Crystal, Space group, Case, Method, Remark, Result, measured
ZrTi2N3, "P-3m1, #164", -1.5% uniaxial strain along [0001], LAK, -, density of states within about 0.2 eV of the Fermi level 0.355 states/eV per atom, -
Mn2As, "P4/nmm, #129", spins alternating (110) planes, GGA-PBEsol, -, density of states within about 0.2 eV of the Fermi level 0.676 states/eV per atom; spin polarisation near the Fermi level 30.34 %; largest spin moment on one atom 2.885 μB; energy relative to the ferromagnetic start -70.52 meV per Mn atom, "Mn2As (P4/nmm): ordered moment = 3.7 μB (for Mn, site I, neutron diffraction)"
In2Ga3PSb4, "R3m, #160", -2% biaxial strain in the (10-10) plane, GGA-PBE, "doubtful: the k-mesh, or the interpolation on it, may be too coarse", density of states within about 0.2 eV of the Fermi level 0.082 states/eV per atom, -
NbMoTe3, "P21/m, #11", on the lattice of NbMoSe3, SCAN, -, density of states within about 0.2 eV of the Fermi level 0.479 states/eV per atom, -
Ni4GeSi3, "Pm, #6", -, GGA-PBEsol, -, density of states within about 0.2 eV of the Fermi level 0.276 states/eV per atom; shear modulus (Hill average) 83.76 GPa; Young's modulus (Hill average) 216.8 GPa, -
VTiCN, "P4/mmm, #123", -1% uniaxial strain along [001], GGA-PBEsol, -, "density of states within about 0.2 eV of the Fermi level 0.525 states/eV per atom; mean Fermi velocity 4.993 10⁵ m/s; uniaxial stress, positive in tension -6.476 GPa", -
Ni4AgCuSb2, "Pm, #6", -, GGA-PBE, -, density of states within about 0.2 eV of the Fermi level 0.675 states/eV per atom, -
ZrV2Nb2N5, "Imm2, #44", -, DFT-LDA, -, density of states within about 0.2 eV of the Fermi level 0.566 states/eV per atom, -
Pd3Ag3Sn2, "Pmm2, #25", on the lattice of Ni3Ag3Sn2, DFT-LDA, -, density of states within about 0.2 eV of the Fermi level 0.332 states/eV per atom, -
Ag4AsF, "R-3m, #166", -, PW91, -, density of states within about 0.2 eV of the Fermi level 0.182 states/eV per atom, -
Li2NaPb, "Fm-3m, #225", -, GGA-PBEsol, -, density of states within about 0.2 eV of the Fermi level 0.420 states/eV per atom; mean Fermi velocity 6.498 10⁵ m/s, -
NaBiTe2, P4/mmm, -, r2SCAN meta-GGA, -, density of states within about 0.2 eV of the Fermi level 0.158 states/eV per atom, -